First-principles data

Compound & System & Theory & Remark & Result \\
\hline
bare InP(110) & surface In atom (bonded to 3 P, and to Ru of the adsorbate; 0.2 Å below the adsorbate-free surface's top heavy atom) beside reacted RuO4 (split into O3Ru (on In and P) and O (on In and P)), coverage 0.68 per nm² & PBEsol ΔSCF on r²SCAN+rVV10 geometries & its lab check passed, but had no case like this; other products may be lower & In 3d5/2 relative binding energy (substrate line set to zero) -0.44 eV \\
bixbyite-phase In$_2$O$_3$(111) after hydroxylation, with 3.4 OH/nm² in bridging positions & surface In atom (bonded to 5 O, and to O of the adsorbate; 1.4 Å below the adsorbate-free surface's top heavy atom; one of 2 alike) beside reacted HCOOH (split into CHO2 (on In) and H (on O)), coverage 0.56 × 10¹⁴ cm⁻² & r²SCAN ΔSCF on r²SCAN+rVV10 geometries & other products may be lower & In 3d5/2 relative binding energy (substrate line set to zero) 0.27 eV; initial-state part of BE(In 3d5/2) − BE(substrate In 3d5/2) 0.15 eV; ΔBE_final(In 3d5/2) vs. substrate peak 0.12 eV \\